bare (100) face of TiN, reaction CF3C2H4SH → C3H4F3S* + H* (by S-H scission, with the H going to the surface's N), supercell area of 1.16 nm²; r2SCAN+rVV10; r(H–N) for the bond formed, product structure 1.05 Å